{"compound": "orthorhombic hafnium disilicide", "space_group": "Cmcm", "system": "random distribution of Si on the Hf sublattice, 5.9 defects per 100 lattice sites, i.e. 18% of the Hf sublattice, static lattice, directionally averaged", "method": "r2SCAN + Kubo-Greenwood on PBEsol geometries", "remark": "not checked against measurements; many defects may have changed form on relaxing", "residual resistivity ρ0 [uOhm cm]": 143, "concentration-normalised residual resistivity of the defects [μΩ cm per % of sites]": 24}
{"compound": "interstitial O2 in amorphous In-Zn-O (In:Zn = 5:1)", "system": "EF = E_CBM, with respect to O2(g), site bordering a void, geometry at charge 0: spin-triplet O2, both O atoms without metal bonds", "method": "HSE06 (relaxed in HSE06)", "remark": "a learned potential made the glass; not checked against measurements, and a related check on crystals missed; without dispersion; one site in one model", "formation energy in charge state 0 [eV]": 1.20, "formation energy in charge state -2 [eV]": 0.28}
{"compound": "layered hexagonal GaN, held flat, with Zr substituted on 18.8% of cation sites and 6.25% of cation sites left vacant for charge compensation", "system": "cell and ions relaxed to zero stress, single Ga36Zr9N48 SQS cell", "method": "r2SCAN+rVV10", "Bader charge of Ga (average) [e]": 1.68, "Bader charge of Zr (average) [e]": 2.33, "Bader charge of N (average) [e]": -1.70}
{"compound": "SiClF* → SiCl* + F* step on ruthenium/silicon-terminated CsCl-type RuSi(110)", "method": "harmonic transition-state theory on rev-vdW-DF2", "remark": "this method missed its lab check on barriers", "log10 of the forward rate coefficient in s⁻¹ at 200 °C": 4.5, "log10 of the forward rate coefficient in s⁻¹ at 300 °C": 5.9, "log10 of the forward rate coefficient in s⁻¹ at 400 °C": 6.8, "log10 of the site-normalized backward rate constant in s⁻¹ at unit coverages, 300 °C": 11.8}